Calculated properties

Within r2SCAN meta-GGA, Hg substituting for Ag in AgAlSiSe4 (space group I-4) (1 in 5) is found to have a unit-cell edge length a of 5.943 Å, a unit-cell edge length c of 10.02 Å, an average distance from the dopant site to its 4 nearest neighbors of 2.849 Å and a volume change per atom of 2.121 %.

Within r2SCAN meta-GGA, Rh substituting for Ir in IrAs3 (space group Im-3) (1 in 8) is found to have a unit-cell edge length a of 8.513 Å, an average distance from the dopant site to its 6 nearest neighbors of 2.450 Å and a volume change per atom of -0.045 %.